Simulation summary

r²SCAN gives an O atom (bonded to 1 In and 3 Zn; 2.92 Å from the defect) at an O vacancy holding one H (charge +1; as H on metal; the missing O was bonded to 3 In and 1 Zn; nearest metals Zn at 2.0 Å, In at 2.1 Å, In at 2.2 Å, In at 2.7 Å and Zn at 2.8 Å) in amorphous ternary oxide containing indium and zinc in a mole ratio of 1 to 3 (remark: such values missed their lab check; a learned potential made the glass) a C_Q(¹⁷O) of 3.24 MHz and a η_Q of 0.36.